DFT results

| Crystal | Space group | Functional | Optical reflectivity at a wavelength of 589 nm [%] | Real part of the complex refractive index at 589 nm | Optical constant k at λ = 589 nm | Real part of the complex refractive index at 193 nm | Optical constant k at λ = 193 nm |
|---|---|---|---|---|---|---|---|
| Rh-Cu-Ni compound Rh₈CuNi | P4/mmm | MS-PBEl | 79.57 | 2.186 | 5.713 | 0.803 | 2.030 |